According to DFT-r2SCAN, an O atom (bonded to 3 Ga; 3.14 Å from the defect) at interstitial H (charge -1; as H on metal; nearest metals Ga at 1.6 Å, Zn at 1.8 Å, Ga at 2.9 Å, Ga at 3.2 Å and Zn at 3.2 Å) in amorphous ternary oxide containing gallium and zinc in a mole ratio of 2 to 1 (remark: such values missed their lab check; a learned potential made the glass; usually not the lowest form at this charge; includes a lasting rearrangement of the glass) has a quadrupole coupling C_Q of ¹⁷O of 5.11 MHz and a field-gradient asymmetry η of 0.36. At the HSE06 on r2SCAN geometries level, an O atom (bonded to 4 In; 3.02 Å from the defect) at interstitial H (charge +1; as a hydroxyl; nearest metals Zn at 2.3 Å, In at 2.6 Å, In at 2.7 Å, In at 2.7 Å and Zn at 3.0 Å) in amorphous mixed oxide of indium, gallium and zinc in the atomic proportions 5:1:3 (remark: such values missed their lab check; a learned potential made the glass) shows a quadrupole coupling C_Q of ¹⁷O of 2.02 MHz. According to LAK on r2SCAN geometries, an O atom (bonded to 3 Ga; 3.16 Å from the defect) at an O vacancy holding two H (charge +2; as one H on metal and a hydroxyl; the missing O was bonded to 4 Ga; nearest metals Ga at 1.8 Å, Ga at 2.1 Å, Ga at 2.2 Å, Ga at 2.4 Å and Ga at 3.3 Å) in Ga2O3 in the amorphous state (remark: such values missed their lab check; a learned potential made the glass) has a quadrupole coupling C_Q of ¹⁷O of 5.41 MHz. According to HSE06 on r2SCAN geometries, an O atom (bonded to 1 In, 2 Ga and 1 Zn; 3.71 Å from the defect) at interstitial H (charge +1; as a hydroxyl; nearest metals Zn at 2.3 Å, Ga at 2.5 Å, Zn at 2.5 Å, In at 2.6 Å and Zn at 2.9 Å) in amorphous mixed oxide of indium, gallium and zinc in the atomic proportions 1:1:4 (remark: such values missed their lab check; a learned potential made the glass; includes a lasting rearrangement of the glass) has a quadrupole coupling C_Q of ¹⁷O of 1.59 MHz. At the LAK on r2SCAN geometries level, an O atom (bonded to 2 In, 1 Ga and 1 Zn; 3.88 Å from the defect) at interstitial H (charge +1; as a hydroxyl; nearest metals In at 2.4 Å, In at 2.6 Å, In at 2.8 Å, In at 2.9 Å and In at 3.4 Å) in amorphous In-Ga-Zn oxide (In:Ga:Zn = 3:1:2) (remark: such values missed their lab check; a learned potential made the glass) shows a quadrupole coupling C_Q of ¹⁷O of 2.42 MHz. At the HSE06 on r2SCAN geometries level, an O atom (bonded to 2 In, 1 Ga and 1 Zn; to 1 In, 1 Ga and 1 Zn without the defect; 2.92 Å from the defect) at interstitial H (charge +1; as a hydroxyl; nearest metals Zn at 2.3 Å, In at 2.6 Å, In at 2.6 Å, Zn at 2.6 Å and In at 3.0 Å) in amorphous mixed oxide of indium, gallium and zinc in the atomic proportions 4:2:3 (remark: such values missed their lab check; a learned potential made the glass; the structure isn't a minimum in HSE06; includes a lasting rearrangement of the glass) shows a quadrupole coupling C_Q of ¹⁷O of 1.99 MHz. According to DFT-r2SCAN, an O atom (bonded to 1 In, 1 Ga and 1 Zn; to 2 In, 1 Ga and 1 Zn without the defect; 2.98 Å from the defect) at an O vacancy (charge 0; the missing O was bonded to 1 In, 1 Ga and 1 Zn; nearest metals Ga at 1.4 Å, Zn at 2.0 Å, In at 2.0 Å, In at 3.3 Å and Zn at 3.4 Å) in amorphous mixed oxide of indium, gallium and zinc in the atomic proportions 2:3:1 (remark: such values missed their lab check; a learned potential made the glass) has a quadrupole coupling C_Q of ¹⁷O of 4.77 MHz and a field-gradient asymmetry η of 0.50. According to LAK on r2SCAN geometries, an O atom (bonded to 3 Ga; 3.49 Å from the defect) at an O vacancy holding two H (charge +2; as one H on metal and a hydroxyl; the missing O was bonded to 3 Ga; nearest metals Ga at 2.0 Å, Ga at 2.2 Å, Ga at 2.6 Å, Ga at 3.2 Å and Ga at 3.4 Å) in amorphous In-Ga oxide (In:Ga = 1:5) (remark: such values missed their lab check; a learned potential made the glass) has a quadrupole coupling C_Q of ¹⁷O of 6.36 MHz. According to LAK on r2SCAN geometries, an O atom (bonded to 2 In and 1 Zn; 3.09 Å from the defect) at interstitial H (charge -1; as H on metal; nearest metals In at 1.9 Å, In at 1.9 Å, Ga at 2.7 Å, Zn at 3.0 Å and Zn at 3.0 Å) in amorphous In-Ga-Zn oxide (In:Ga:Zn = 3:1:1) (remark: such values missed their lab check; a learned potential made the glass; usually not the lowest form at this charge; includes a lasting rearrangement of the glass) has a quadrupole coupling C_Q of ¹⁷O of 2.08 MHz. At the LAK on r2SCAN geometries level, an O atom (bonded to 1 Ga and 3 Zn; 2.78 Å from the defect) at interstitial H (charge -1; as H on metal; nearest metals Zn at 1.6 Å, Zn at 1.8 Å, In at 2.7 Å, Zn at 3.2 Å and Zn at 3.6 Å) in amorphous phase of InGaZnO4 (270 K/ps quench) (remark: such values missed their lab check; a learned potential made the glass; the structure isn't a minimum in HSE06; usually not the lowest form at this charge) shows a quadrupole coupling C_Q of ¹⁷O of -1.44 MHz. At the LAK on r2SCAN geometries level, an O atom (bonded to 4 Zn; 3.98 Å from the defect) at an O vacancy (charge +2; the missing O was bonded to 1 In and 4 Zn; nearest metals Zn at 2.0 Å, Zn at 2.0 Å, In at 2.3 Å, Zn at 2.8 Å and Zn at 2.9 Å) in amorphous In-Zn oxide (In:Zn = 1:3) (remark: such values missed their lab check; a learned potential made the glass) shows a quadrupole coupling C_Q of ¹⁷O of -3.66 MHz. According to r2SCAN with semicore states, an O atom (bonded to 2 In and 2 Zn at 2.00 to 2.44 Å) in amorphous mixed oxide of indium, gallium and zinc in the atomic proportions 2:1:1 (no defects, quench #6) (remark: such values missed their lab check; a learned potential made the glass) has a quadrupole coupling C_Q of ¹⁷O of 3.32 MHz. At the HSE06 on r2SCAN geometries level, an O atom (bonded to 3 Ga at 1.88 to 1.89 Å) in amorphous In-Ga-Zn oxide (In:Ga:Zn = 1:2:1) (defect-free, quenched sample 2) (remark: such values missed their lab check; a learned potential made the glass) shows a quadrupole coupling C_Q of ¹⁷O of 6.02 MHz. At the r2SCAN with semicore states level, an O atom (bonded to 1 Ga and 2 Zn at 1.79 to 1.97 Å) in amorphous ternary oxide containing gallium and zinc in a mole ratio of 1 to 2 (no defects, quench #2) (remark: such values missed their lab check; a learned potential made the glass) shows a quadrupole coupling C_Q of ¹⁷O of 4.09 MHz. At the LAK on r2SCAN geometries level, an O atom (bonded to 4 Zn at 1.92 to 2.21 Å) in amorphous Ga-Zn oxide (Ga:Zn = 1:1) (defect-free, quenched sample 2) (remark: such values missed their lab check; a learned potential made the glass) shows a quadrupole coupling C_Q of ¹⁷O of 3.19 MHz. At the LAK on r2SCAN geometries level, an O atom (bonded to 2 In and 2 Zn at 1.93 to 2.39 Å) in amorphous ternary oxide containing indium and zinc in a mole ratio of 2 to 1 (no defects, quench #1) (remark: such values missed their lab check; a learned potential made the glass) shows a quadrupole coupling C_Q of ¹⁷O of 1.13 MHz. According to DFT-r2SCAN, an O atom (bonded to 3 In and 1 Ga at 1.84 to 2.41 Å) in amorphous ternary oxide containing indium and gallium in a mole ratio of 1 to 1 (no defects, quench #4) (remark: such values missed their lab check; a learned potential made the glass) has a quadrupole coupling C_Q of ¹⁷O of -2.23 MHz and a field-gradient asymmetry η of 0.81. At the HSE06 on r2SCAN geometries level, an O atom (neighbours In at 2.12 Å (which has 5 O), In at 2.13 Å (5 O), In at 2.21 Å (5 O), In at 2.44 Å (6 O); 1.59 Å from the defect) at an O vacancy (charge +2; the missing O was bonded to 3 In; nearest metals In at 2.3 Å, In at 2.4 Å, In at 2.5 Å, In at 2.8 Å and Ga at 3.7 Å) in amorphous ternary oxide containing indium and gallium in a mole ratio of 3 to 1 (remark: such values missed their lab check; a learned potential made the glass) shows a quadrupole coupling C_Q of ¹⁷O of -2.97 MHz and a field-gradient asymmetry η of 0.27. At the DFT-r2SCAN level, an O atom (bonded to 3 In and 1 Zn; 3.02 Å from the defect) at interstitial H (charge -1; as H on metal; nearest metals Zn at 1.6 Å, In at 2.1 Å, In at 2.3 Å, Zn at 2.6 Å and Zn at 3.1 Å) in amorphous In-Zn oxide (In:Zn = 1:1) (remark: such values missed their lab check; a learned potential made the glass; usually not the lowest form at this charge; includes a lasting rearrangement of the glass) shows a quadrupole coupling C_Q of ¹⁷O of 1.94 MHz and a field-gradient asymmetry η of 0.79. At the LAK on r2SCAN geometries level, an O atom (bonded to 1 In and 3 Ga; to 3 Ga without the defect; 3.65 Å from the defect) at an O vacancy holding two H (charge 0; as two H on metals; the missing O was bonded to 2 In, 1 Ga and 1 Zn; nearest metals In at 1.6 Å, Ga at 1.8 Å, Zn at 2.7 Å, In at 3.3 Å and Ga at 3.8 Å) in amorphous In-Ga-Zn oxide (In:Ga:Zn = 1:3:2) (remark: such values missed their lab check; a learned potential made the glass; the structure isn't a minimum in HSE06; includes a lasting rearrangement of the glass; the sign means little, as η is near 1) shows a quadrupole coupling C_Q of ¹⁷O of 1.90 MHz. According to DFT-r2SCAN, an O atom (bonded to 1 In and 3 Zn; 2.61 Å from the defect) at an O vacancy (charge 0; the missing O was bonded to 1 In, 1 Ga and 2 Zn; nearest metals Ga at 1.6 Å, In at 1.7 Å, Zn at 2.4 Å, Zn at 2.5 Å and Zn at 3.5 Å) in amorphous mixed oxide of indium, gallium and zinc in the atomic proportions 4:1:1 (remark: such values missed their lab check; a learned potential made the glass) has a quadrupole coupling C_Q of ¹⁷O of -1.56 MHz and a field-gradient asymmetry η of 0.31. At the HSE06 on r2SCAN geometries level, an O atom (neighbours In at 2.13 Å (which has 5 O), In at 2.24 Å (5 O), In at 2.29 Å (5 O), In at 2.52 Å (6 O); 2.71 Å from the defect) at an O vacancy (charge +2; the missing O was bonded to 3 In; nearest metals In at 2.2 Å, In at 2.4 Å, In at 2.6 Å, In at 3.2 Å and In at 3.6 Å) in amorphous In2O3 (remark: such values missed their lab check; a learned potential made the glass) shows a quadrupole coupling C_Q of ¹⁷O of -3.60 MHz and a field-gradient asymmetry η of 0.82. At the HSE06 on r2SCAN geometries level, an O atom (of a hydroxyl; neighbours Ga at 1.93 Å (which has 4 O), Zn at 2.12 Å (4 O), Zn at 2.37 Å (3 O); H at 0.979 Å; 0.98 Å from the defect) at interstitial H (charge -1; as a hydroxyl; nearest metals Zn at 2.3 Å, Zn at 2.4 Å, Ga at 2.5 Å, Zn at 2.5 Å and Zn at 2.6 Å) in amorphous Ga-Zn oxide (Ga:Zn = 1:5) (remark: such values missed their lab check; a learned potential made the glass; it may ionize in a larger cell; metals trap two of the electrons, and in HSE06 such forms are almost never as stable as charge +1; includes a lasting rearrangement of the glass) shows a quadrupole coupling C_Q of ¹⁷O of -5.18 MHz and a field-gradient asymmetry η of 0.29. At the DFT-r2SCAN level, an O atom (bonded to 1 In and 3 Zn; 2.57 Å from the defect) at an O vacancy (charge 0; the missing O was bonded to 2 In and 2 Zn; nearest metals In at 1.4 Å, Zn at 2.2 Å, Zn at 2.6 Å, Zn at 2.6 Å and In at 2.7 Å) in amorphous mixed oxide of indium, gallium and zinc in the atomic proportions 5:1:6 (remark: such values missed their lab check; a learned potential made the glass) shows a quadrupole coupling C_Q of ¹⁷O of -1.63 MHz and a field-gradient asymmetry η of 0.78.